BeZn2SSe2 (100) (Imm2, no. 44), 3.8-Å-thick slab / r2SCAN / ionization energy 6.05 eV
RbScTl2Cl6 (R3, no. 146), Co incorporated on the Tl sublattice (Co_Tl) (site 1 of 2), 1 out of 6 / BLYP (remark: doubtful: it includes the strain energy of another functional's geometry) / substitution energy 3.33 eV
B3N2P (I-4m2, no. 119) / r2SCAN+D3(BJ)-ATM (remark: doubtful) / hole mass (harmonic mean over directions) 0.278 m_e
SrPdAg4 (F-43m), Y substituting for Sr, 1 in 4 / r2SCAN / substitution energy -0.73 eV
MgRh2Bi4 (R-3m, no. 166), Pb incorporated on the Mg sublattice (Pb_Mg), 1 out of 4 / rev-vdW-DF2 / density of states within about 0.4 eV of the Fermi level 0.516 states/eV per atom
SrCo2Al9 (P6/mmm, no. 191) / PBEsol / density of states within about 0.4 eV of the Fermi level 0.213 states/eV per atom
zinc-blende GaN, Rh incorporated on the Ga sublattice (Rh_Ga), 1 out of 16 / r2SCAN / substitution energy 4.87 eV
CoC4N2H8O4 (C2/m, no. 12), sheet, N = 2 layers / r2SCAN+D3(BJ) / net moment 0.16 μB/atom